Calculated properties

Within r2SCAN+U and HSE06, Ge$_2$VO$_6$ [C2/c] is found to have a low-frequency dielectric constant of 14.9.
AgZn2GaTe4 [I-42m] was studied in r2SCAN and r2SCAN+rVV10, where its low-frequency dielectric constant equals 11.1.
Within DFT (r2SCAN), ScInO3 [P63/mmc] is found to have a low-frequency dielectric constant of 15.3.
Within DFT (r2SCAN), Ag2CdO4 [I41/a] is found to have a low-frequency dielectric constant of 13.5.